Computed values

At the HSE06+D3 level, C8H12N4 (space group P-1, #2) (+1.2% uniaxial strain along [001]) shows an average electron effective mass of 3.17 m_0.